Computed values

Formula; Space group; Functional; Elastic constant C44 [GPa]; Poisson's ratio (Hill average); Longitudinal speed of sound in a polycrystal [km/s]; Transverse speed of sound in a polycrystal [km/s]; Elastic Debye temperature [K]
LiCdO2 (lithium cadmium oxide); R-3m, rhombohedral; SevenNet-l3i5 (machine-learned potential); 17.16; 0.356; 4.377; 2.071; 307.9